Computed values

We ran GGA-PBEsol on In at the Σ17 (530)/[001] STGB of body-centered cubic Mo (1 solute atom per 0.87 nm²) (remark: only its sign in r2SCAN was checked against measurements) and found that its ΔW_sep per solute atom (Rice-Wang), as-cleaved solute site, negative for embrittlement is -1.33 eV.
We ran GGA-PBEsol on P substituting for Ti at the coincidence interface of C54 TiSi2(001) with N-terminated TiN(111) (one solute atom per 1.38 nm², matched at 7:19 surface cells, rotated by 4.2°, TiN strained by -3.1% and -3.6%, with a the shortest axis and c the longest) (remark: the same calculation in r2SCAN missed its lab check; an idealized interface, with no sites tried inside the TiN; the fracture surfaces are metastable; the conductor would break within itself first) and found that its Rice-Wang change in work of separation per solute atom, solute on the TiSi₂ fracture surface (negative if embrittling) is -4.64 eV.
When As substituting for Si at the coincidence interface of Si-terminated NiSi2(111) with Ti-terminated TiN(111) (one solute atom per 0.88 nm², matched at 7:12 surface cells, rotated by 10.9°, TiN strained by -2.8% and -2.8%) is calculated with r²SCAN (remark: this method missed its lab check; an idealized interface, with no sites tried inside the TiN; the conductor would break within itself first), the Rice-Wang change in work of separation per solute atom, solute on the TiN fracture surface (negative if embrittling) is -1.60 eV and the change in work of separation per unit area, solute on the TiN fracture surface is -0.29 J/m^2.
When fcc Ir Σ5 (001) twist grain boundary containing N (1 solute atom per 0.74 nm²) is calculated with RPBE (remark: only its sign in r2SCAN was checked against measurements), the ΔW_sep per solute atom (Rice-Wang), as-cleaved solute site, negative for embrittlement is -1.47 eV.
When fluorine at a Σ = 27 (115)[11̄0] symmetrical tilt boundary in an fcc copper bicrystal (1 solute atom per 1.00 nm²) is calculated with r²SCAN (remark: only its sign was checked against measurements), the ΔW_sep per solute atom (Rice-Wang), as-cleaved solute site, negative for embrittlement is -1.71 eV and the ΔW_sep per unit area, no solute redistribution after cleavage is -0.27 J/m^2.
We ran GGA-PBEsol on S substituted for Mo at the coincidence heterointerface between (110)-oriented tetragonal MoSi₂ and (0001)-oriented β-Si₃N₄ (one solute per 0.53 nm² of interface, lattice-matched at 3:1 surface cells with a 29.9° twist, mismatch strain of 3.1% and 2.8% taken up by Si₃N₄) (remark: the same calculation in r2SCAN missed its lab check; an idealized interface, with no sites tried inside the Si3N4; the fracture surfaces are metastable; includes a transfer of charge that parted faces wouldn't have) and found that its Rice-Wang change in work of separation per solute atom, solute on the Si₃N₄ fracture surface (negative if embrittling) is 0.22 eV.
When W substituting for Sc at the coincidence interface of Al3Sc(111) with O-terminated α-quartz SiO2(0001) (one solute atom per 0.87 nm², matched at 3:4 surface cells, rotated by 30°, SiO2 strained by 1.7% and 1.7%) is calculated with r²SCAN (remark: this method missed its lab check; an idealized interface, with no sites tried inside the SiO2; the partner has distorted; a lower structure may exist; the conductor would break within itself first; the fracture surfaces are metastable; the bare oxygen-rich face may have a lower form), the Rice-Wang change in work of separation per solute atom, solute on the Al₃Sc fracture surface (negative if embrittling) is 0.10 eV and the change in work of separation per unit area, solute on the Al₃Sc fracture surface is 0.02 J/m^2.
We ran rev-vdW-DF2 on Hf at the coincidence interface of Cu(111) with two sheets of graphene (one solute atom per 0.66 nm², matched at 12:13 surface cells, rotated by 16.1°, graphene strained by -1.5% and -1.5%) (remark: the same calculation in r2SCAN missed its lab check; an idealized interface, with no sites tried inside the graphene) and found that its change in ideal work of separation per segregant atom, Rice-Wang thermodynamic model, segregant on the Cu fracture surface (negative if embrittling) is 0.53 eV.
We ran r²SCAN on Ag-for-Cu substitution at the Al-terminated θ-CuAl₂(001)‖TiN(001) coincidence interface (one solute per 0.72 nm² of interface, lattice-matched at 1:4 surface cells with a 0° twist, mismatch strain of 0.3% and 0.3% taken up by TiN) (remark: this method missed its lab check; an idealized interface, with no sites tried inside the TiN) and found that its Rice-Wang change in work of separation per solute atom, solute on the CuAl₂ fracture surface (negative if embrittling) is -0.19 eV and its change in work of separation per unit area, solute on the CuAl₂ fracture surface is -0.04 J/m^2.
We ran r²SCAN on Sb-for-Si substitutional defect at the coincidence heterointerface between C54 TiSi₂(001) and bcc Ta(110) (1.18 nm²/solute atom, surface cells 6:15, twist θ = 10.7°, ε(Ta) = 1.6% and 0.2%, a < b < c) (remark: this method missed its lab check; an idealized interface, with no sites tried inside the Ta; the conductor would break within itself first) and found that its Rice-Wang change in work of separation per solute atom, solute on the TiSi₂ fracture surface (negative if embrittling) is -1.06 eV and its change in work of separation per unit area, solute on the TiSi₂ fracture surface is -0.14 J/m^2.
We ran GGA-PBEsol on the Si-for-Al substitution at the coincidence-type interphase boundary between (110)-oriented RuAl and (0001)-oriented Ti (one solute atom per 1.26 nm², with Ti strained -2.2% and -4.2% to fit a 10:18 surface-cell match at 5.3° rotation) (remark: the same calculation in r2SCAN missed its lab check; an idealized interface, with no sites tried inside the Ti; a lower structure may exist; a lower, rearranged form isn't counted; the conductor would break within itself first) and found that its change in ideal work of separation per segregant atom, Rice-Wang thermodynamic model, segregant on the Ti fracture surface (negative if embrittling) is 3.45 eV.
We ran RPBE on P at the coincidence-lattice interface of Ru(0001) on Ti(0001) (one solute atom per 1.01 nm², with Ti strained 2.2% and 2.2% to fit a 16:13 surface-cell match at 13.9° rotation) (remark: the same calculation in r2SCAN missed its lab check; an idealized interface, with no sites tried inside the Ti; a lower structure may exist; the conductor would break within itself first) and found that its change in ideal work of separation per segregant atom, Rice-Wang thermodynamic model, segregant on the Ru fracture surface (negative if embrittling) is -1.00 eV.
We ran r²SCAN on Ag at the Σ3 (111)[1-10] symmetric tilt grain boundary in fcc Rh (one solute atom per 0.75 nm²) (remark: only its sign was checked against measurements; the host has moments that may be an artifact) and found that its Rice-Wang embrittlement energy per solute atom, signed negative for embrittlers and positive for cohesion enhancers, solute at its lowest-energy site on either fracture surface is -0.98 eV and its change in work of separation per unit area (solute at its most stable site on either fracture surface) is -0.21 J/m^2.
We ran r²SCAN on W substituting for Ir at the coincidence interface of IrAl(110) with O-terminated α-quartz SiO2(0001) (one solute atom per 1.27 nm², matched at 10:6 surface cells, rotated by 0°, SiO2 strained by 1.4% and -0.6%) (remark: this method missed its lab check; an idealized interface, with no sites tried inside the SiO2; the partner has distorted; the host has moments that may be an artifact; the conductor would break within itself first; the fracture surfaces are metastable; the bare oxygen-rich face may have a lower form) and found that its Rice-Wang change in work of separation per solute atom, solute on the IrAl fracture surface (negative if embrittling) is 1.25 eV and its change in work of separation per unit area, solute on the IrAl fracture surface is 0.16 J/m^2.
When interfacial W in the Cu(111)/N-TiN(111) coincidence interface (N-terminated TiN) (one solute per 0.66 nm² of interface, lattice-matched at 4:3 surface cells with a 30° twist, mismatch strain of -2.4% and -2.4% taken up by TiN) is calculated with r²SCAN (remark: this method missed its lab check; an idealized interface, with no sites tried inside the TiN; the two sides sheared, so it depends on the coverage), the change in ideal work of separation per segregant atom, Rice-Wang thermodynamic model, segregant on the Cu fracture surface (negative if embrittling) is 1.74 eV and the change in the Griffith work of interfacial separation due to the solute (solute on the Cu fracture surface) is 0.42 J/m^2.
We ran GGA-PBEsol on Fe at the Mo/TiN coincidence phase boundary, (110) plane of Mo against the Ti-terminated (111) plane of TiN (one solute per 0.98 nm² of interface, lattice-matched at 14:13 surface cells with a 0.8° twist, mismatch strain of 0.2% and -2.7% taken up by TiN) (remark: the same calculation in r2SCAN missed its lab check; an idealized interface, with no sites tried inside the TiN) and found that its change in ideal work of separation per segregant atom, Rice-Wang thermodynamic model, segregant on the Mo fracture surface (negative if embrittling) is -0.18 eV.
When Cr_Rh at the Σ3 (111)[11̄0] STGB in CsCl-type RhAl (1 solute atom per 0.61 nm²) is calculated with GGA-PBEsol (remark: not checked against measurements; the fracture surfaces are metastable), the Rice-Wang embrittlement energy per solute atom, signed negative for embrittlers and positive for cohesion enhancers, solute at its lowest-energy site on either fracture surface is -0.77 eV.
When O substituting for N at the Σ13 (510)[001] symmetric tilt grain boundary in rock-salt TiN (1 solute atom per 0.91 nm²) is calculated with r²SCAN (remark: not checked against measurements), the ΔW_sep per solute atom (Rice-Wang), as-cleaved solute site, negative for embrittlement is 0.14 eV, the ΔW_sep per unit area, no solute redistribution after cleavage is 0.02 J/m^2 and the energy to transfer the solute from a substitutional site in bulk TiN to the free-surface site where cleavage leaves it is -0.31 eV.
We ran r²SCAN on hcp Ru (112̄4)[11̄00] symmetric tilt grain boundary containing Cl (1 solute atom per 0.65 nm²) (remark: only its sign was checked against measurements; the host has moments that may be an artifact) and found that its Rice-Wang embrittlement energy per solute atom, signed negative for embrittlers and positive for cohesion enhancers, solute at its lowest-energy site on either fracture surface is -4.82 eV and its change in work of separation per unit area (solute at its most stable site on either fracture surface) is -1.20 J/m^2.
We ran GGA-PBEsol on S segregated at the Σ5 (210)[001] symmetric tilt grain boundary in fcc Au (1 solute atom per 0.76 nm²) (remark: only its sign in r2SCAN was checked against measurements) and found that its Rice-Wang embrittlement energy per solute atom, signed negative for embrittlers and positive for cohesion enhancers, solute at its lowest-energy site on either fracture surface is -1.45 eV.
We ran GGA-PBEsol on Ru at a Si site of the [001] Σ5 (310) symmetric tilt grain boundary in C1 (CaF2-type) NiSi₂ (1 solute atom per 0.92 nm²) (remark: not checked against measurements; may depend strongly on the coverage; the fracture surfaces are metastable; the cut leaves faces that lie above the crystal's plain ones) and found that its Rice-Wang embrittlement energy per solute atom, signed negative for embrittlers and positive for cohesion enhancers, solute at its lowest-energy site on either fracture surface is 0.30 eV.
We ran r²SCAN on Ni at the Mo(110)/TaN(0001) coincidence interface with N-terminated WC-type TaN (one solute per 1.05 nm² of interface, lattice-matched at 15:14 surface cells with a 0.4° twist, mismatch strain of 1.4% and -0.7% taken up by TaN) (remark: this method missed its lab check; an idealized interface, with no sites tried inside the TaN; the fracture surfaces are metastable) and found that its Rice-Wang change in work of separation per solute atom, solute on the TaN fracture surface (negative if embrittling) is -0.26 eV and its change in work of separation per unit area, solute on the TaN fracture surface is -0.04 J/m^2.
We ran r²SCAN on Zn at the coincidence interface of Ir(111) with Ta-terminated WC-type TaN(0001) (one solute atom per 1.02 nm², matched at 16:13 surface cells, rotated by 13.9°, TaN strained by 2.7% and 2.7%) (remark: this method missed its lab check; an idealized interface, with no sites tried inside the TaN; the host has moments that may be an artifact; the conductor would break within itself first) and found that its Rice-Wang change in work of separation per solute atom, solute on the TaN fracture surface (negative if embrittling) is -0.29 eV and its change in work of separation per unit area, solute on the TaN fracture surface is -0.05 J/m^2.
We ran GGA-PBEsol on interstitial F at the (112)[1-10] symmetric tilt grain boundary in C11b WSi2 (one solute atom per 0.82 nm²) (remark: not checked against measurements; on the faces it's nearly two separate defects) and found that its Rice-Wang embrittlement energy per solute atom, signed negative for embrittlers and positive for cohesion enhancers, solute at its lowest-energy site on either fracture surface is -3.50 eV.